Task: estimate the HSE06 ΔSCF on r2SCAN geometries result for an O atom (neighbours Ga at 1.85 Å (which has 4 O), Ga at 1.97 Å (5 O), In at 2.10 Å (5 O)) in amorphous phase of In-Ga-Zn-O with 1:2:1 cation stoichiometry (defect-free, quenched sample 2) (remark: not checked against measurements; a learned potential made the glass).
Answer: O 1s core-level shift (CLS) from the mean O binding energy in the pristine film 0.29 eV